DFT results

[PBEsol] HfZn3Ga3 (R-3m, No. 166): K_0 = 89 GPa
[PBEsol] TaNb2WC4 (R3m, No. 160), constrained to the ZrNb2WC4 lattice: K_0 = 296 GPa
[PBEsol] Mg3Cd2ZnSe6 (P3m1, No. 156): K_0 = 51 GPa
[PBEsol] V3Pb (Cmcm, No. 63): K_0 = 133 GPa
[CHGNet 0.3.0 (machine-learned potential)] Y2Pd2In (P4/mbm, No. 127), constrained to the Np2Pd2In lattice (remark: doubtful: it relaxed to a cell whose proportions differ from the given one's by over 8%): K_0 = 75 GPa
[LDA] Cr3Fe (Pm-3n) (remark: doubtful): K_0 = 311 GPa
[rVV10] C5F3BrOS (P21/c, No. 14) (remark: doubtful: it relaxed to a cell whose proportions differ from the given one's by over 8%): K_0 = 12 GPa
[PET-OMat-S (machine-learned potential)] Pt8Ni (I4/mmm, No. 139): K_0 = 227 GPa